| Crystal | Space group | Theory | Remark | Computed direct gap Eg^dir [eV] |
|---|---|---|---|---|
| trigonal K3TmNb2O8 | P-3m1, #164 | HSE06 hybrid DFT | 4f levels left out | 6.06 |